Computed values

According to HSE06 hybrid DFT, MnRuP (P-62m, No. 189) (remark: not the ground state) has an energy of formation of -0.75 eV/atom. At the r2SCAN meta-GGA level, Co2NiPt2 (R3m, No. 160) shows an energy of formation of -0.03 eV/atom. According to HSE06 hybrid DFT, PbZnSSe (R3m, No. 160) has an energy of formation of -0.59 eV/atom. At the r2SCAN+D3(BJ)-ATM level, MgRuIn (Amm2, No. 38) shows an energy of formation of -0.11 eV/atom. At the SCAN level, Sr4Ir4Ga2PbGe (I4mm, No. 107) (remark: doubtful: it includes the strain energy of another functional's geometry) shows an energy of formation of -0.52 eV/atom. At the vdW-DF2 level, Sr3TaN3 (Cmcm, No. 63) shows an energy of formation of -1.16 eV/atom. At the WC level, Cr3Sn (Pm-3n, No. 223) shows an energy of formation of 0.21 eV/atom. At the DFT-LDA level, BaHfS3 (R-3) (remark: doubtful: it includes the strain energy of another functional's geometry) shows an energy of formation of -1.93 eV/atom. According to DFT (PBEsol), CaAg6Sn2 (P4/mmm, No. 123) has an energy of formation of -0.15 eV/atom. According to HSE06 hybrid DFT, La2Ni3Pd4 (Fmmm, No. 69) (remark: doubtful: it includes the strain energy of another functional's geometry) has an energy of formation of -0.58 eV/atom. At the PET-OMat-S (machine-learned potential) level, Mg3Cu3Bi4 (P-43m, No. 215) shows an energy of formation of 0.17 eV/atom. According to DFT (PBEsol), V2Fe (P-3m1, No. 164) has an energy of formation of -0.11 eV/atom. According to DFT-LDA, Ti3Ga (I4/mmm, No. 139) (remark: doubtful: it includes the strain energy of another functional's geometry) has an energy of formation of -0.36 eV/atom. At the SCAN level, Ti6Ge2Si (P-62m, No. 189) (remark: doubtful: it includes the strain energy of another functional's geometry) shows an energy of formation of -0.71 eV/atom. According to r2SCAN+SOC, Hf2Zr2NbN5 (R-3m, No. 166) has an energy of formation of -1.76 eV/atom. At the r2SCAN meta-GGA level, Mg3SnZn3O7 (R3m, No. 160) shows an energy of formation of -2.05 eV/atom. At the r2SCAN meta-GGA level, ordered Cs0.5Li0.5Sn2Cl5 (I422, No. 97) shows an energy of formation of -1.35 eV/atom. At the rMS-RPBEl level, CaInSbSe (R3m, No. 160) shows an energy of formation of -0.85 eV/atom. At the DFT (PBEsol) level, ZnPo (F-43m, No. 216) shows an energy of formation of -0.16 eV/atom. At the vdW-DF2 level, SrPb2Te3 (P-3m1, No. 164) shows an energy of formation of -0.98 eV/atom. According to DFT (PBEsol), Ta2Mo2AgCu3 (P4mm, No. 99) has an energy of formation of 0.22 eV/atom. According to HSE06 hybrid DFT, UCo2Ni2In (Imm2) (remark: doubtful: it includes the strain energy of another functional's geometry) has an energy of formation of 0.11 eV/atom. At the PET-OMat-S (machine-learned potential) level, Ag6CdGa (P4/mmm, No. 123) shows an energy of formation of -0.04 eV/atom. At the SevenNet-l3i5 (machine-learned potential) level, ordered PbHf0.5Ti0.5O3 (Fm-3m, No. 225) shows an energy of formation of -2.42 eV/atom. At the PET-OMat-S (machine-learned potential) level, Al4AsP3S8Se8 (C2, No. 5) shows an energy of formation of -0.45 eV/atom. At the PET-OMat-S (machine-learned potential) level, KScTe4 (P4/nbm, No. 125) shows an energy of formation of -0.83 eV/atom. At the vdW-DF-C09 level, Ti7Mn2 (C2/m) (remark: doubtful: it includes the strain energy of another functional's geometry) shows an energy of formation of -0.15 eV/atom. At the RPA@r2SCAN level, Ti7Co (Im-3m) shows an energy of formation of 0.07 eV/atom. According to PET-OMat-S (machine-learned potential), Au6In2SnSb (P-6m2, No. 187) has an energy of formation of -0.05 eV/atom. According to optB88-vdW, BiGaCl6 (R-3, No. 148) (remark: doubtful: it includes the strain energy of another functional's geometry) has an energy of formation of -1.17 eV/atom. According to r2SCAN meta-GGA, GdAu2Pb (Fm-3m, No. 225) has an energy of formation of -0.62 eV/atom. According to r2SCAN meta-GGA, BaLaS2Cl (P4/nmm) has an energy of formation of -2.44 eV/atom.